Computed values

Crystal, Case, Functional, Remark, s-electron gain inside the atomic sphere vs. the same atom with no defect
InGaZnO4 in a low-density amorphous state at 5.53 g/cm³, "In atom (with a share of the trapped electrons; neighbours O at 2.12, 2.26, 2.29 and 2.48 Å; nearest metal In at 2.89 Å; 1.85 Å from the defect) at an O vacancy (charge 0; the missing O was bonded to 2 In and 1 Ga; nearest metals In at 1.9 Å, In at 2.0 Å, Ga at 2.9 Å, Zn at 3.9 Å and Zn at 4.0 Å)", r²SCAN, a learned potential made the glass, 0.15